First-principles data

At the LDA (VWN) level, LaZn (Pm-3m) (-0.5% biaxial strain in the (110) plane) shows an electronic density of states near the Fermi level (within about 0.2 eV) of 1.004 states/eV per atom and a mean Fermi speed of 4.461 10⁵ m/s. According to GGA-PBEsol, Hf2TiCN2 (P-3m1) has a mean atomic volume of 11.0 Å³ per atom. At the GGA-PBEsol level, Al2PN (P-4m2) shows a mean atomic volume of 14.8 Å³ per atom. According to vdW-DF2, C15 SrIr2 has a mean atomic volume of 21.1 Å³ per atom.